At the r2SCAN+rVV10 level, Nb<sub>2</sub>MoTe<sub>2</sub>Se<sub>4</sub> (R3m, no. 160) shows a log moment slope with log volume of 0.72 and a hydrostatic bulk modulus of 35.6 GPa.
According to DFT-r2SCAN, LaFe<sub>3</sub>Ge<sub>2</sub> (P6<sub>3</sub>/mmc, no. 194) has a log moment slope with log volume of 0.83 and a hydrostatic bulk modulus of 101 GPa.
At the DFT-r2SCAN level, Sc<sub>7</sub>Zr<sub>2</sub> (Cmcm, no. 63) shows a log moment slope with log volume of 0.90 and a hydrostatic bulk modulus of 64.0 GPa.
At the DFT-r2SCAN level, Nb2O(PO4)2 (Cmce) shows a log moment slope with log volume of 0.50 and a hydrostatic bulk modulus of 164 GPa.